Calculations on CsSnIBr2 [P4/mmm, tetragonal] with HSEsol (remark: doubtful: it includes the strain energy of another functional's geometry) yield an enthalpy of mixing ΔH_mix from the Pm-3m end members CsSnI3 and CsSnBr3 of 2.846 meV atom⁻¹.